1. NbAl3 in I4/mmm, D022 structure, under a constant hydrostatic pressure of 8 GPa, in tension along [100], other stresses relaxed, stress and strain counted from the hydrostatic state: DFT-r2SCAN bond distance r_Nb–Al (bond with the largest elongation, ε_tensile = 0%) 2.823 Å, bond distance r_Nb–Al (bond with the largest elongation, ε_tensile = 1%) 2.835 Å, bond distance r_Nb–Al (bond with the largest elongation, ε_tensile = 2.5%) 2.853 Å, bond distance r_Nb–Al (bond with the largest elongation, ε_tensile = 5%) 2.885 Å, bond distance r_Nb–Al (bond with the largest elongation, ε_tensile = 7.5%) 2.919 Å, bond distance r_Nb–Al (bond with the largest elongation, ε_tensile = 10%) 2.954 Å